{"compound": "Ba₇MoO₁₆Sr₈", "space_group": "C2/m, monoclinic", "method": "r2SCAN", "maximum magnetic moment on an individual atom [μB]": 2.16, "magnetisation μ0M [T]": 0.00, "ferromagnetic stabilization energy relative to the lowest competing magnetic order [meV per magnetic atom]": -4}
{"compound": "MoO₃₂Zr₁₅", "space_group": "P1, triclinic", "method": "r2SCAN", "remark": "the magnetic order is undecided", "maximum magnetic moment on an individual atom [μB]": 1.08, "magnetisation μ0M [T]": 0.04, "ferromagnetic stabilization energy relative to the lowest competing magnetic order [meV per magnetic atom]": 0.0}
{"compound": "CrInMgO₄", "space_group": "Imma, orthorhombic", "method": "r2SCANh", "maximum magnetic moment on an individual atom [μB]": 2.48, "magnetisation μ0M [T]": 0.00, "ferromagnetic stabilization energy relative to the lowest competing magnetic order [meV per magnetic atom]": -8}
{"compound": "Ba₇Nb₄O₂₄SrV₄", "space_group": "I-42m, tetragonal", "method": "HSE06", "maximum magnetic moment on an individual atom [μB]": 1.50, "magnetisation μ0M [T]": 0.00, "ferromagnetic stabilization energy relative to the lowest competing magnetic order [meV per magnetic atom]": -17}
{"compound": "CrAl3", "space_group": "I4/mmm", "method": "r2SCAN", "maximum magnetic moment on an individual atom [μB]": 2.74, "magnetisation μ0M [T]": 0.00, "modulus of the electron spin polarization P(EF) [%]": 0.00, "ferromagnetic stabilization energy relative to the lowest competing magnetic order [meV per magnetic atom]": -198}
{"compound": "Ni₇O₁₂Y", "space_group": "Im-3, cubic", "method": "r2SCAN", "maximum magnetic moment on an individual atom [μB]": 0.92, "magnetisation μ0M [T]": 0.45, "modulus of the electron spin polarization P(EF) [%]": 78, "ferromagnetic stabilization energy relative to the lowest competing magnetic order [meV per magnetic atom]": 7}
{"compound": "NiO₅₆Si₈V₁₅", "space_group": "R3, rhombohedral", "method": "r2SCAN", "remark": "the magnetic order is undecided", "maximum magnetic moment on an individual atom [μB]": 2.03, "magnetisation μ0M [T]": 0.05, "ferromagnetic stabilization energy relative to the lowest competing magnetic order [meV per magnetic atom]": 0.0}
{"compound": "LaRh2Sb2", "space_group": "P4/nmm", "method": "r2SCAN", "remark": "the magnetic order is undecided", "maximum magnetic moment on an individual atom [μB]": 0.40, "magnetisation μ0M [T]": 0.00, "modulus of the electron spin polarization P(EF) [%]": 0.00, "ferromagnetic stabilization energy relative to the lowest competing magnetic order [meV per magnetic atom]": -1}
{"compound": "La4Sn2O", "space_group": "I4/mmm", "method": "r2SCAN+rVV10", "maximum magnetic moment on an individual atom [μB]": 0.17, "magnetisation μ0M [T]": 0.08, "modulus of the electron spin polarization P(EF) [%]": 48}
{"compound": "Co₅Fe₂Si", "space_group": "P4/mmm, tetragonal", "method": "r2SCAN", "maximum magnetic moment on an individual atom [μB]": 3.04, "magnetisation μ0M [T]": 1.89, "modulus of the electron spin polarization P(EF) [%]": 58, "ferromagnetic stabilization energy relative to the lowest competing magnetic order [meV per magnetic atom]": 127}
{"compound": "Nb2Fe3Co", "space_group": "P63/mmc", "method": "r2SCAN", "remark": "the magnetic order is undecided", "maximum magnetic moment on an individual atom [μB]": 2.62, "magnetisation μ0M [T]": 1.27, "modulus of the electron spin polarization P(EF) [%]": 17, "ferromagnetic stabilization energy relative to the lowest competing magnetic order [meV per magnetic atom]": 4}